Computed values

According to r²SCAN, interstitial Cl in RhSi (space group Pnma) (most stable site, Cl takes a site of Si and pushes that atom out, Cl next to 4 Rh and 3 Si, host Si displaced off the lattice sites) has a vibrational energy ħω of Cl in the fixed host (lowest of three modes) of 16 meV, a vibrational energy ħω of Cl in the fixed host (middle of three modes) of 38 meV and a vibrational energy ħω of Cl in the fixed host (highest of three modes) of 48 meV.
According to r²SCAN, interstitial Cl in dinickel silicide (space group Pnma, no. 62) (most stable site, Cl next to 4 Ni and 2 Si) has a vibrational energy ħω of Cl in the fixed host (lowest of three modes) of 27 meV, a vibrational energy ħω of Cl in the fixed host (middle of three modes) of 33 meV and a vibrational energy ħω of Cl in the fixed host (highest of three modes) of 41 meV.